* cubic lanthana, substitutional tungsten impurity at the lanthanum site (W_La), Wyckoff 24d, CN = 6 (O), d_avg = 2.45 Å: G₀W₀@r2SCAN + r2SCAN relaxation energies (remark: spin-orbit coupling matters here, and is left out; less sure for a partly filled d or f shell; r2SCAN misplaces the host's 4f levels; the host's gap may be too narrow; not converged with the cell's size; not checked against measurements) transition level above valence band (+3/+2) 3.39 eV, transition level above valence band (+2/+1) 3.73 eV, transition level above valence band (+1/0) 4.19 eV
* monoclinic hafnia, niobium–indium complex (Nb_Hf–In_Hf), net magnetization 0 μB (q = 0), 1 μB (q = -1): hybrid DFT (HSE06) transition level above valence band (0/-1) 4.01 eV, transition level below conduction band (0/-1) 1.71 eV
* 4H-silicon carbide, hydrogen–magnesium complex (Hᵢ–Mg_Si), energetically preferred configuration in each charge state: hybrid DFT (HSE06) (remark: not checked against measurements) transition level above valence band (+1/0) 0.28 eV, pressure coefficient of the transition level's height above the valence band (+1/0) 5 meV/GPa, pressure coefficient of the transition level's depth below the conduction band (+1/0) -2 meV/GPa